Calculated properties

Within HSE06 on r2SCAN geometries, an In atom (bonded to 5 O; 2.02 Å from the defect) at an O vacancy (charge +2; the missing O was bonded to 2 In and 1 Zn; nearest metals Zn at 2.0 Å, In at 2.0 Å, In at 2.6 Å, Ga at 3.1 Å and Ga at 3.2 Å) in amorphous InGaZnO4 cooled from the melt at 270 K/ps (remark: such values missed their lab check, which had only other elements; a learned potential made the glass; the sign means little, as η is near 1) is found to have a nuclear quadrupole interaction constant C_Q(¹¹⁵In) of -133 MHz.